Simulation summary

With GGA-PBEsol, we obtain for Pt8GeSi3 in P2/m a density of states within about 0.4 eV of the Fermi energy of 0.270 states/eV per atom.

Calculations on monoclinic Ca₅ZnO₆ in P2/m, #10 with GGA-PBE yield an atomic volume of 13.5 Å³/atom.